DFT results

Task: estimate the rev-vdW-DF2//r2SCAN+rVV10 result for OH on the fully C–H terminated 4H-SiC(000-1) surface (not dissociated, surface concentration 1.02E14 cm-2) (remark: not checked against measurements; a bond of the surface opens).
Answer: adsorption energy (negative if bound) -1.57 eV

Task: estimate the r2SCAN ΔSCF on r2SCAN+rVV10 geometries result for a surface Zn atom (bonded to 4 O; 1.3 Å below the adsorbate-free surface's top heavy atom) beside intact adsorbed H2S on (0001)-oriented wurtzite-phase ZnO, surface-hydroxylated to 5.6 bridging OH groups/nm² (θ = 0.92 nm⁻²) (remark: its lab check passed, but had no case like this; the slab has an unscreened polarization field; the slab's own field lowers the top's lines by roughly 0.2 eV against the substrate's; at best metastable, as a reacted form is lower; a bond of the surface opens).
Answer: core-level Zn 2p3/2 binding-energy shift (relative to the substrate's own line) 0.65 eV and initial-state part of the Zn 2p3/2 shift (relative to the substrate's own line) 0.44 eV

Task: estimate the ωB97M-V//ωB97X-D3(BJ) result for the gas-phase protolysis Ti(N(CH3)2)3Cp + HCOOH → Ti(N(CH3)2)2(HCOO)Cp + HN(CH3)2.
Answer: Eckart tunneling factor at the highest transition state (100 °C) 1, Eckart tunneling factor at the highest transition state (200 °C) 1, Eckart tunneling factor at the highest transition state (300 °C) 1 and Eckart tunneling factor at the highest transition state (400 °C) 1

Q: What does TASK on r2SCAN+rVV10 geometries give for 2H-MoTe2 (P63/mmc) substitutionally doped with bromine to 2.6×10²⁰ cm⁻³ (1% of the tellurium sites) (bulk vdW solid, neutral dopant array, undoped-host lattice parameters from r2SCAN+rVV10, site point group m, SOC off) (remark: not checked against measurements; another form is close in energy, and other methods may prefer it; one dopant per cell can't show mixed charge states)?
A: The number of free carriers per dopant in the host's bands is 0.00.

Q: What does DFT (PBEsol) give for platinum dialuminide (space group Fm-3m) (fluorite structure, strained along the (100) plane normal with transverse dimensions clamped) (remark: not checked against measurements; in r2SCAN an instability sets in before the peak)?
A: The ideal strength in uniaxial strain (first peak of the true stress) is 31.4 GPa and the engineering tensile strain at the peak stress is 45 %.

Q: What does HSE06 on r2SCAN+rVV10 geometries give for polar orthorhombic Hf0.5Zr0.5O2 (Pca2₁) with N on 3.12% of anion sites, charge-compensated by vacancies on 1.56% of O sites ((001)-oriented film at -2% epitaxial strain, biaxial, one Hf16Zr16O61N2 special quasirandom structure, uniform switching through the t-phase) (remark: not checked against measurements)?
A: The switching barrier is 45.7 meV per formula unit.

Q: What does DD-PBE0 on HSE06 geometries give for interstitial ruthenium (Ru_i) in α-alumina (space group R-3c) (net charge +1, spin state S = 1/2, defect symmetry ~Ci)?
A: The net spin on all the Al atoms is -0.01 electrons, the net spin on all the O atoms is 0.23 electrons and the net spin on all the Ru atoms is 0.78 electrons.

Q: What does DD-PBE0 on HSE06 geometries give for a pair made of a zirconium atom occupying a silicon lattice site and a hafnium atom occupying a silicon lattice site (Zr_Si–Hf_Si) in alpha-quartz silica (charge -1, spin 1/2, about C1 symmetry, nucleus: O with 2 Si at 1.61 to 1.62 Å, 3.58 Å from the atom with the most spin) (remark: a lower, rearranged state exists)?
A: The isotropic ¹⁷O hyperfine coupling a is -13.1 MHz, the axial ¹⁷O hyperfine coupling b (A∥ = a + 2b) is -1.10 MHz, the quadrupole coupling eQVzz/h of ¹⁷O is -5.36 MHz and the net spin on the atom (in its Voronoi cell) is 0.028 electrons.

Task: estimate the r2SCAN meta-GGA result for a pair made of a silicon atom occupying a gallium lattice site and a calcium atom occupying a gallium lattice site (Si_Ga–Ca_Ga) in β-gallium oxide (charge 0, at a 6-fold site of Ga and a 4-fold site of Ga, C1 symmetry, local vibrational mode: the 4th highest of 4, mostly of atoms other than the defect's Si) (remark: its lab check passed, but had no case like this; may lie within the host's longitudinal optical band).
Answer: harmonic wavenumber 837 cm-1 and harmonic wavenumber (³⁰Si in place of ²⁸Si at the defect's Si) 835 cm-1

Task: estimate the DD-RSH-CAM result for interstitial tantalum (Ta_i) in ordered AlSb0.125As0.875 (space group F-43m) (atomically ordered alloy) (remark: a lower state may be missing; spin-orbit coupling matters here, and is left out; less sure for a partly filled d or f shell; this method missed its lab check).
Answer: transition level above valence band (+2/+1) 0.96 eV, transition level below conduction band (+2/+1) 0.83 eV, transition level above valence band (+1/0) 1.41 eV and transition level below conduction band (+1/0) 0.38 eV

Task: estimate the LAK on r2SCAN geometries result for an O atom (bonded to 2 Ga and 1 Zn; 3.39 Å from the defect) at interstitial H (charge +1; as a hydroxyl; nearest metals Ga at 2.5 Å, Ga at 2.5 Å, Ga at 2.8 Å, Ga at 2.8 Å and In at 3.0 Å) in a-In–Ga–Zn–O with cation ratio In:Ga:Zn = 1:4:1 (remark: such values missed their lab check; a learned potential made the glass).
Answer: quadrupole coupling C_Q of ¹⁷O 3.87 MHz

Q: What does DD-r2SCAN give for a pair made of a vacancy on the magnesium sublattice and an aluminum atom occupying a magnesium lattice site (V_Mg–Al_Mg) in rocksalt magnesium oxide (charge-state-specific ground-state geometry) (remark: not checked against measurements)?
A: The relaxation volume (charge +1, Fermi level at the valence band top) is -1.6 Å³ and the relaxation volume (charge +1, Fermi level at the conduction band bottom) is 8.8 Å³.

Task: estimate the rev-vdW-DF2 on r2SCAN+rVV10 geometries result for the reaction Si-N + HBr → Si-Br + H-N of one molecule with one Si-N bond in a-SiBCN (8 at.% H, Si28B24N54C8H10 supercell) (for one typical 1.69 Å bond joining the target Si (neighbors: 3 N, 1 C) to the leaving N (neighbors: 1 H, 2 Si, angles to this bond 110° and 123°)) (remark: the same calculation in r2SCAN+rVV10 missed its lab check on reaction energies; the glass is a bond-switching model; other bonds change too; this glass's gap and easiest reactions may be those of defects; the molecule splits at another bond first).
Answer: reaction energy (from the free gas and the empty glass, negative if favourable) 3.09 eV

Task: estimate the LAK on r2SCAN geometries result for an O atom (bonded to 2 In and 2 Ga at 1.90 to 2.33 Å) in amorphous indium-gallium oxide (2:1 In:Ga) (sample 8, generated by quenching, no defect introduced) (remark: such values missed their lab check; a learned potential made the glass).
Answer: quadrupole coupling C_Q of ¹⁷O -1.80 MHz

Q: What does r2SCAN ΔSCF on r2SCAN+rVV10 geometries give for a surface O atom (bonded to 2 Ti, and to Ti of the adsorbate; 1.1 Å below the adsorbate-free surface's top heavy atom) beside the adsorbed product of the step O-TiBr3* + H2O → O-TiBr2(OH)* + HBr (earlier: TiBr4 binds at O-H and loses Br as HBr) on hydroxylated anatase TiO2(001), with 4.7 terminal OH per nm² (coverage 0.78 per nm²) (remark: its lab check passed, but had no case like this; the real surface's full reconstruction is left out; the product may have lower forms)?
A: The core-level O 1s binding energy (from the vacuum level of the adsorbate-free surface, calibrated to one measured line) is 535.82 eV, the core-level O 1s binding-energy shift (relative to the substrate's own line) is 0.16 eV, the initial-state part of the O 1s shift (relative to the substrate's own line) is 0.02 eV and the final-state (screening) part of the O 1s shift (relative to the substrate's own line) is 0.14 eV.

Q: What does RPBE//rev-vdW-DF2 give for AlH(CH3) adsorbed on Al-terminated θ-CuAl2(001) precovered with 3.8 (Cp) per nm² (1.83 nm² cell) (remark: the same calculation in rev-vdW-DF2 missed its lab check on clean surfaces; the surface itself rearranges; an adsorbed state may be short-lived; the search may have missed a lower arrangement of the layer; the clean surface's cell may differ in width)?
A: The change in adsorption energy from the clean surface (positive if weaker) is 1.80 eV.